DFT results

r²SCAN gives the (0001) face of Zr5C4Sb (space group P6_3/mmc) a workfunction of 5.3 eV.

r²SCAN gives the (311) face of TmFeRh2 (space group Fm-3m) a workfunction of 3.5 eV.

r²SCAN predicts that the (310) face of Mn4Pd (space group I4/m) has a workfunction of 4.3 eV.

r²SCAN predicts that the (111) surface of Nb6WBi (space group Pm-3) has a workfunction of 3.6 eV.

r²SCAN predicts that the (112) face of HfMnGe (space group Pnma) has a workfunction of 4.2 eV.

r²SCAN predicts that the (111) face of TiCo2As (space group Fm-3m) has a workfunction of 4.7 eV.

r²SCAN predicts that the (110) face of CuMnN (space group P4/mmm) has a workfunction of 4.2 eV.

r²SCAN predicts that the (201) surface of L10 NiPd (space group P4/mmm) has a workfunction of 4.5 eV.